| Compound | Space group | Method | Largest long-lived d-shell local moment in the paramagnetic state [μB] | Maximum equal-time d-shell moment [μB] | Quasi-particle mass in units of the bare band mass |
|---|---|---|---|---|---|
| Pd4Au2Ag3 | C2/m | PBEsol+DMFT | 0.015 | 0.598 | 1.028 |